Simulation summary

With PBE0, we obtain for Pb2CdF6 [P-3m1] a V/N of 16.1 Å³ per atom. With r2SCAN+rVV10, we obtain for Hf2BF2 [R-3m] (spin-unpolarized) a formation energy per atom of -2.26 eV atom⁻¹. Calculations on Cs3NaPb4 [Cmcm] with HSE06 yield a theoretical minimum direct band gap of 1.09 eV. With PBE, we obtain for Pt5Sn [P-3m1] a V/N of 16.4 Å³ per atom. With PBE, we obtain for UPtSi [Pnma] a theoretical bandgap energy of 0.00 eV. Calculations on CsVH3 [P4/mmm] with r2SCAN+rVV10 yield a ρ of 3.81 g cm⁻³, a formation energy ΔE_cp relative to the most competing phases of 532 meV per atom, a cohesive energy E_c of 2.38 eV atom⁻¹ and a DOS at E_F of 0.24 per eV per atom. With PBE, we obtain for LiRu2Si2 [I4/mmm] a V/N of 15.9 Å³ per atom. With r2SCAN+U, we obtain for CoRe2O8 [P-3m1] a ρ of 5.18 g cm⁻³ and a formation energy ΔE_cp relative to the most competing phases of -104 meV per atom. When CoRe2O8 (phase not stated) is measured, the density is 5.33 g/cm³.